{"compound": "cubic BaLa3Pd", "space_group": "Pm-3m", "method": "PET-OMat-S (machine-learned potential)", "bulk modulus [GPa]": 31}
{"compound": "orthorhombic ordered Ba0.25Ca0.75S", "space_group": "Cmmm", "system": "strained +4.5% in shear between [001] and [100]", "method": "GGA-PBEsol", "remark": "without LO-TO splitting", "top zone-centre optical mode [cm^-1]": 284}
{"compound": "1T-NiTe2", "space_group": "P-3m1", "method": "rMS-RPBEl", "DOS near E_F (about ±0.2 eV) [states/eV per atom]": 0.523, "mean Fermi speed [10⁵ m/s]": 5.978}
{"compound": "tetragonal Na2SrAsF", "space_group": "P4/mmm", "method": "r2SCANh", "computed direct band gap [eV]": 1.613}
{"compound": "Ag4CuAu3Sb4", "space_group": "I-42m", "method": "PET-MAD-S 1.6 (machine-learned potential)", "polycrystalline shear wave velocity [km/s]": 1.108, "elastic Debye temperature θ_D [K]": 135.8}
{"compound": "BSi2Sb", "space_group": "I-42d", "method": "r²SCAN", "bulk modulus [GPa]": 98}
{"compound": "B4PAs2Sb", "space_group": "Pmm2", "system": "+0.5% biaxial strain in the (100) plane", "method": "GFN1-xTB (tight binding)", "ΔE vs. the undeformed cell [meV atom⁻¹]": 0.758, "mean in-plane normal stress in the tension-positive convention [GPa]": 1.762}
{"compound": "rhombohedral Sc2SbSe", "space_group": "R-3m", "method": "SOGGA", "remark": "without LO-TO splitting", "top zone-centre optical mode [cm^-1]": 251}